First-principles data

Si in P63/mmc, glide on (0001) with slip vector 1/3[2-1-10], cut between bilayers, i.e. shuffle set | PBEsol on r²SCAN geometries (remark: not checked against measurements) | unstable stacking fault energy γ_usf with relaxation only normal to the slip plane 1621 mJ/m²
GaAs in F-43m, glide on (111) with slip vector 1/2[1-10], on the shuffle plane, slip plane compressed equibiaxially by 2% | HSE06 on r²SCAN geometries (remark: not checked against measurements) | γus (normal and lateral relaxation) 1206 mJ/m²
Sc in P63/mmc, glide on (10-10) with slip vector 1/3[-12-10] | LDA on r²SCAN geometries (remark: not checked against measurements) | unstable stacking fault energy γ_usf with relaxation only normal to the slip plane 226 mJ/m²
NbSi2 in P6222, glide by [0001] on the (01-10) slip plane, interplanar spacing 0.66 Å at the slip plane | r²SCAN (remark: not checked against measurements) | unstable stacking fault energy γ_usf with relaxation only normal to the slip plane 3050 mJ/m² | normalized displacement at the GSFE curve maximum, with atoms relaxed only normal to the fault plane 0.25 | peak restoring shear stress from the GSFE curve, normal-only relaxation 35.88 GPa
BeO in P63mc, glide on (10-10) with slip vector 1/3[-12-10], interlayer gap 1.51 Å at the cut, pre-compressed by 3% along the slip-plane normal, stress held constant and its work counted | r²SCAN (remark: not checked against measurements) | unstable stacking fault energy γ_usf with relaxation only normal to the slip plane 3127 mJ/m² | normalized displacement at the GSFE curve maximum, with atoms relaxed only normal to the fault plane 0.5 | peak restoring shear stress from the GSFE curve, normal-only relaxation 38.69 GPa
BN in F-43m, glide on (111) with slip vector 1/2[1-10], glide set | HSE06 on r²SCAN geometries (remark: not checked against measurements) | unstable stacking fault energy γ_usf with relaxation only normal to the slip plane 12283 mJ/m²
InAs in P63mc, glide on (0001) with slip vector 1/3[2-1-10], cut between bilayers, i.e. shuffle set | r²SCAN (remark: not checked against measurements) | unstable stacking fault energy γ_usf with relaxation only normal to the slip plane 865 mJ/m² | normalized displacement at the GSFE curve maximum, with atoms relaxed only normal to the fault plane 0.5 | peak restoring shear stress from the GSFE curve, normal-only relaxation 6.71 GPa
ZnTe in F-43m, glide on (111) with slip vector 1/6[11-2], glide set | PBEsol on r²SCAN geometries (remark: not checked against measurements) | unstable stacking fault energy γ_usf with relaxation only normal to the slip plane 661 mJ/m² | GSFE at full slip (normal relaxation only) 24.3 mJ/m²